r2SCAN meta-GGA gives BaIn4Sr2 (space group Immm, No. 71) a L* (CIELAB colour) of 79, an a* value of 2, a b* value of 5 and a metric chroma C*ab of 6. r2SCAN+rVV10 shifted to the HSE06 gap predicts that CsMg4P2Sb (space group P4/mmm, No. 123) has a refractive index perpendicular to the c axis at 589 nm of 2.92 and a refractive index at 589 nm for light polarized along c of 2.94. r2SCAN meta-GGA predicts that CrRuTi2 (space group P4/mmm, No. 123) has a bare Drude plasma energy of 4.82 eV, a minimum unscreened plasma energy over polarizations of 4.31 eV, a lowest plasmon energy ħω_pl of 10.21 eV, a solar absorptance at zero transmittance of 45 %, a visible light transmittance of a 10 nm film of 13 % and a hyperbolic spectral bandwidth Δ(ħω) of 0.00 eV. r2SCAN+rVV10 predicts that Cl12H6Re (space group P-1, No. 2) has a 5d orbital population per Re atom (occupied states) of 4.7, an occupied Re 5d band centre relative to the VBM of -4.63 eV, a 1s orbital population per H atom (occupied states) of 0.4, an occupied H 1s band centre relative to the VBM of -5.86 eV, a 3p orbital population per Cl atom (occupied states) of 5.3 and an occupied Cl 3p band centre relative to the VBM of -2.76 eV.